Q: What does r2SCAN+rVV10 give for a surface O atom (bonded to 2 Ta, and to Ta of the adsorbate; 1.9 Å below the adsorbate-free surface's top heavy atom) beside the adsorbed product of the step O-H* + O-Ta(NMe2)4* → (O)2Ta(NMe2)3* + HNMe2 (earlier: Ta(NMe2)5 binds at O-H and loses NMe2 as HNMe2) on amorphous Ta2O5 surface at a coverage of 4.7 OH per nm² (coverage 0.79 per nm²) (remark: one small patch, and a learned potential made the glass; the surface is metastable, as it has a lower form; the product may have lower forms)?
A: The d_min(O–Ta) is 2.06 angstrom, the longest O–Ta bond length is 2.22 angstrom and the substrate–adsorbate bond distance d(O–Ta) is 1.94 angstrom.

Task: estimate the r²SCAN result for cobalt diffusion via vacancies in AlOs [Pm-3m] (on Os's site, paired with a vacancy of Os) (remark: not checked against measurements).
Answer: solute–vacancy binding energy (positive = attractive) 0.04 eV

Task: estimate the PBEsol ΔSCF on HSE06 geometries result for an In atom (bonded to 5 O at 2.07 to 2.25 Å; 3.3 Å from the defect's centre; 0.6 Å into the amorphous InGaZn4O7 from the interface) at an O vacancy (charge 0; 2.0 Å into the amorphous InGaZn4O7 from the interface) in a stack of non-crystalline HfO2 layer over a non-crystalline InGaZn4O7 underlayer (remark: atoms' shifts narrowly missed their lab check; one small model of the interface; includes a wider rearrangement of the stack; atoms move off their sites).
Answer: defect-induced shift in the In 3d binding energy of the same atom 0.28 eV, initial-state contribution to the In 3d core-level shift relative to the same atom without the defect 0.34 eV and ΔE_B^final(In 3d), screening term only, vs. the same atom without the defect -0.06 eV

Task: estimate the rev-vdW-DF2 result for HCOOH on Cl-precovered Ru(0001) (5.9 Cl/nm²) (1.02 nm² cell) (remark: this method missed its lab check on clean surfaces).
Answer: adsorbate binding energy (negative = attractive) -0.84 eV and adsorption energy relative to that on the clean surface (positive = destabilized) 0.00 eV

Q: What does r²SCAN give for cation-substituted wurtzite AlN with 12.5 Mg and 12.5 Hf atoms per 100 cation sites and the dopants filling whole columns normal to the basal plane (stress-free, Al36Mg6Hf6N48 cell, uniform polarization reversal through the layered hexagonal structure) (remark: the same calculation in r2SCAN+rVV10 missed its lab check; real films switch at far lower fields)?
A: The intrinsic coercive field from the maximum slope of the switching path, forward is 22.4 MV/cm and the intrinsic E_c from the steepest slope of the path (backward) is 21.6 MV/cm.

Q: What does HSE give for the aluminum–tin complex (Al_Si–Sn_Si) in α-quartz silicon(IV) oxide (net spin 2 μB at charge +1 and 1 μB at charge 0, in a metastable form at charge 0)?
A: The (+1/0) charge transition level above the VBM is 0.17 eV and the (+1/0) charge transition level below the CBM is 7.65 eV.

Q: What does LAK on r2SCAN geometries give for an O atom (bonded to 1 In and 2 Ga; 2.87 Å from the defect) at an O vacancy holding one H (charge -1; as H on metal; the missing O was bonded to 2 In and 1 Ga; nearest metals Ga at 1.9 Å, In at 2.3 Å, In at 2.5 Å, In at 3.6 Å and Ga at 3.7 Å) in non-crystalline In-Ga oxide of metal composition In:Ga = 1:1 (remark: such values missed their lab check; a learned potential made the glass; it may ionize in a larger cell; metals trap two of the electrons, and in HSE06 such forms are almost never as stable as charge +1)?
A: The ¹⁷O QCC (C_Q) is 5.62 MHz.

Q: What does RPBE//rev-vdW-DF2 give for SiH3SiHSiH3 adsorbed on Ni/Si-terminated NiSi(111) precovered with 1.3 iPr-amd per nm² (1.54 nm² cell, iPr-amd: N,N'-diisopropylacetamidinate) (remark: the same calculation in rev-vdW-DF2 missed its lab check on clean surfaces; an adsorbed state may be short-lived)?
A: The formation energy relative to SiH4(g) and H2(g) is 0.83 eV.